Calculated properties

Crystal & Symmetry & Theory & Resistivity times mean free path along worst axis [×10⁻¹⁶ Ω m²] \\
\hline
orthorhombic La₃GeTe₂ & Immm, no. 71 & r2SCAN+rVV10 & 33.3 \\